DFT results

Crystal, Symmetry, Theory, First-neighbor distance r(Au–Au) [Å], Minimum ytterbium–gold bond distance d_min [Å]
YbAu, Pnma, r2SCAN, 2.92, 3.01